Crystal, Case, Functional, Remark, Quadrupole coupling C_Q of ¹⁷O [MHz]
amorphous InGaZnO4, "O atom (bonded to 1 In and 2 Zn; 3.81 Å from the defect) at interstitial H (charge +1; as a hydroxyl; nearest metals Ga at 2.3 Å, In at 2.7 Å, In at 2.8 Å, Ga at 2.8 Å and In at 3.0 Å)", HSE06 on r2SCAN geometries, such values missed their lab check; a learned potential made the glass, 5.22